rutile germanium oxide in P4_2/mnm was studied in r2SCAN+rVV10, where its density-of-states mass of the electrons equals 0.27 mₑ, its density-of-states mass of the holes equals 1.35 mₑ, its electrons' least distance to the next band, among the states near their edge equals 4.02 eV, its electron mass in the lightest direction equals 0.24 mₑ, its electron mass in the heaviest direction equals 0.30 mₑ and its distance from the electrons' edge to the other spin's equals 0.00 eV. Within r²SCAN, alpha-gallium oxide hydroxide in Pnma is found to have a density-of-states mass of the electrons of 0.31 mₑ, a density-of-states mass of the holes of 9.49 mₑ, an electrons' least distance to the next band, among the states near their edge of 2.18 eV, an electron mass in the lightest direction of 0.30 mₑ, an electron mass in the heaviest direction of 0.34 mₑ and a distance from the electrons' edge to the other spin's of 0.00 eV.